Simulation summary

| formula | space group | functional | result |
|---|---|---|---|
| Ac<sub>2</sub>Al<sub>2</sub>Ge | Cmcm | r²SCAN | Ge-site V<sub>zz</sub> -4.08 ×10²¹ V/m²; Ge quadrupolar asymmetry parameter η<sub>Q</sub> 0.35; magnitude of the Ge quadrupole coupling constant 19.3 MHz; Ge NQR frequency ν<sub>NQR</sub> (highest line) 3.19 MHz |
| CaInCr<sub>2</sub>O<sub>8</sub> | I-4m2 | r²SCAN+U | Ca-site V<sub>zz</sub> 2.64 ×10²¹ V/m²; Ca quadrupolar asymmetry parameter η<sub>Q</sub> 0.00; magnitude of the Ca quadrupole coupling constant 2.61 MHz; Ca NQR frequency ν<sub>NQR</sub> (highest line) 0.559 MHz; In-site V<sub>zz</sub> -4.46 ×10²¹ V/m²; In quadrupolar asymmetry parameter η<sub>Q</sub> 0.00 |
| LiIO3 | P63 | r²SCAN | Li-site V<sub>zz</sub> 0.053 ×10²¹ V/m²; Li quadrupolar asymmetry parameter η<sub>Q</sub> 0.00; magnitude of the Li quadrupole coupling constant 0.051 MHz; Li NQR frequency ν<sub>NQR</sub> (highest line) 0.026 MHz; I-site V<sub>zz</sub> -54.7 ×10²¹ V/m²; I quadrupolar asymmetry parameter η<sub>Q</sub> 0.00 |
| Y15Si9C | P63mc | r²SCAN | C-site V<sub>zz</sub> -0.09 ×10²¹ V/m²; C quadrupolar asymmetry parameter η<sub>Q</sub> 0.00 |